Calculated properties

1. single-layer WS2, recoil ejection of S from the surface, kick 25° from the outward normal at a random open azimuth to the S atom, which has 3 S-W bonds to the surface and is outermost, 1.39 nm² cell at 0 K, one trajectory after a recoil of 6.614 eV: r²SCAN molecular dynamics magnetic moment from the spin density inside the S's atomic spheres at a simulation time of 10.34 fs 0.00 μ_B, magnetic moment from the spin density inside the S's atomic spheres at a simulation time of 21.75 fs 0.00 μ_B, magnetic moment from the spin density inside the S's atomic spheres at a simulation time of 43.32 fs 0.18 μ_B, magnetic moment from the spin density inside the S's atomic spheres at a simulation time of 77.3 fs 0.98 μ_B, magnetic moment from the spin density inside the S's atomic spheres at a simulation time of 124.01 fs 1.07 μ_B, magnetic moment from the spin density inside the S's atomic spheres at a simulation time of 174.97 fs 1.10 μ_B